DFT results

According to HSE, a (110) film of Nb<sub>4</sub>RhTa<sub>3</sub> (~9 Å thick, outermost Nb replaced by Zr) has a calculated band gap E<sub>g</sub> of 0.0 eV.
According to PBEsol+DMFT, Cu<sub>6</sub>Ni<sub>5</sub> [C2/m] has a calculated band gap E<sub>g</sub> of 0.0 eV.